Mg2SSe (space group P-4m2), chlorine dopant on a selenium site (Cl_Se), 1 of 8 replaced by PBEsol -> substitutional energy 0.96 eV
chalcopyrite cadmium germanium arsenide, boron dopant on a germanium site (B_Ge), 1 of 8 replaced by PET-OMAD-S (machine-learned potential) -> substitutional energy 0.87 eV
NbMoS4 (space group Pmma), bismuth dopant on a niobium site (Bi_Nb), 1 of 4 replaced by LDA (remark: doubtful: it includes the strain energy of another functional's geometry) -> substitutional energy 6.03 eV
orthorhombic tridymite (SiO2) (space group C2221), Ga substituting for Si, 1 in 12 by PBE+D3 (remark: doubtful: it includes the strain energy of another functional's geometry) -> substitutional energy 5.72 eV
Ba2LaNbO6 (space group C2/m), titanium dopant on a lanthanum site (Ti_La), 1 of 4 replaced by r2SCAN (remark: doubtful: it includes the strain energy of another functional's geometry) -> substitutional energy 0.97 eV
GeSiO4 (space group Cmmm), indium dopant on a germanium site (In_Ge), +1.6% biaxial strain in the (001) plane ({001} in the parent tetragonal cell), 1/4 doping by PET-MAD-S 1.6 (machine-learned potential) -> substitutional energy 3.00 eV
In2PSb (space group R3m), selenium dopant on an antimony site (Se_Sb), 1 of 7 replaced by r2SCAN+SOC (remark: doubtful: it includes the strain energy of another functional's geometry) -> substitutional energy -0.53 eV
In2GaN3 (space group P3m1), Cd substituting for In (site 4 of 4), 1 in 12 by LDA (remark: doubtful: it includes the strain energy of another functional's geometry) -> substitutional energy 2.24 eV
GaVC2 (space group P3m1), mercury dopant on a gallium site (Hg_Ga) (4-fold site), 1 of 8 replaced by PW91 (remark: doubtful: it includes the strain energy of another functional's geometry) -> substitutional energy 1.67 eV
C15b CaMgNi4, copper dopant on a nickel site (Cu_Ni), 1 of 16 replaced by SevenNet-0 (machine-learned potential) -> substitutional energy 0.07 eV
GaP (space group P3m1), O substituting for P, 1 in 18 by MACE-MPA-0 (machine-learned potential) -> substitutional energy -1.16 eV
Cd2SeTe (space group P3m1), chlorine dopant on a selenium site (Cl_Se), 1 of 9 replaced by PBEsol (remark: doubtful) -> substitutional energy 0.29 eV